Simulation summary

tetragonal HgCu$_{2}$S$_{2}$ (P$\bar{4}$m2) by r²SCAN -> volume 19.1 Å³ per atom